Simulation summary

Compound	Space group	Method	D(E) averaged from about 0.4 eV below to about 0.4 eV above E$_{F}$ [states/eV per atom]
rhombohedral Be$_{4}$Hg$_{3}$S$_{3}$Te$_{4}$	R3m, No. 160	PBEsol	0.136